We ran DFT-PBEsol on Au8Sb3As (P4mm) (in the Cu8Sb3As lattice) and found that its mean nearest-neighbour (NN) spacing is 2.464 Å and its avg. 1NN shell distance (Au site) is 2.690 Å.

We ran MACE-MPA-0 (machine-learned potential) on CeMo2CSi2 (P4/mmm) (+1.5% (110) biaxial strain) and found that its energy difference ΔE with respect to the unstrained lattice is 6.468 meV atom⁻¹ and its mean biaxial stress (tension positive) is 4.217 GPa.